r2SCAN run on HgIn2GaSnP5 [C2221] finished: high-frequency dielectric constant ε∞ (r2SCAN) = 11.13
r2SCAN run on YIn3Se6 [R3] finished: high-frequency dielectric constant ε∞ (r2SCAN) = 9.50
r2SCAN run on Rb2Si4O9 [P63/m] finished: high-frequency dielectric constant ε∞ (r2SCAN) = 2.69
r2SCAN run on Na4CuSc2In3ZrS12 [P2/m] finished: high-frequency dielectric constant ε∞ (r2SCAN) = 6.24
r2SCAN run on Zn4GeTe5 [P3m1] finished: high-frequency dielectric constant ε∞ (r2SCAN) = 10.29
r2SCAN run on rock salt MgS [Fm-3m] finished: high-frequency dielectric constant ε∞ (r2SCAN) = 4.91; vs measured: electronic permittivity = 5.1 (rock salt)
r2SCAN run on LaBiO2Se [P4/mmm] finished: high-frequency dielectric constant ε∞ (r2SCAN) = 8.32
r2SCAN run on CuGa2PN4 [Pmn21] finished: high-frequency dielectric constant ε∞ (r2SCAN) = 5.58
r2SCAN run on ZnSb2O4 [P42/mbc] finished: high-frequency dielectric constant ε∞ (r2SCAN) = 4.50
r2SCAN run on orthorhombic PrScO3 finished: high-frequency dielectric constant ε∞ (r2SCAN) = 4.56
r2SCAN run on BaWS4 [P21/c] finished: high-frequency dielectric constant ε∞ (r2SCAN) = 5.09
r2SCAN run on monoclinic Sr2CaWO6 finished: high-frequency dielectric constant ε∞ (r2SCAN) = 3.99
r2SCAN run on OsIrSiP7 [P21] finished: high-frequency dielectric constant ε∞ (r2SCAN) = 15.00
r2SCAN run on AlSiCN [P3m1] finished: high-frequency dielectric constant ε∞ (r2SCAN) = 5.36
r2SCAN run on Rb3TlCu2Nb2O2Te6 [P21] finished: high-frequency dielectric constant ε∞ (r2SCAN) = 5.46
r2SCAN run on PaVO5 [Pnma] finished: high-frequency dielectric constant ε∞ (r2SCAN) = 3.86
r2SCAN run on ordered BeSn0.5Si0.5As2 [I-4] finished: high-frequency dielectric constant ε∞ (r2SCAN) = 10.59
r2SCAN run on ZnGa4As4Te [I-4] finished: high-frequency dielectric constant ε∞ (r2SCAN) = 11.37
r2SCAN run on NdAuS2 [R-3m] finished: high-frequency dielectric constant ε∞ (r2SCAN) = 5.57
r2SCAN run on ZrSn2S6 [P-31m] finished: high-frequency dielectric constant ε∞ (r2SCAN) = 7.44
r2SCAN run on ordered CuAlSe0.5S1.5 [C2] finished: high-frequency dielectric constant ε∞ (r2SCAN) = 6.23
r2SCAN run on IrSbS [Pmn21] finished: high-frequency dielectric constant ε∞ (r2SCAN) = 14.14
r2SCAN run on Al4(P2S6)3 [C2] finished: high-frequency dielectric constant ε∞ (r2SCAN) = 5.70
r2SCAN run on K2Dy4Cu4S9 [C2/m] finished: high-frequency dielectric constant ε∞ (r2SCAN) = 6.50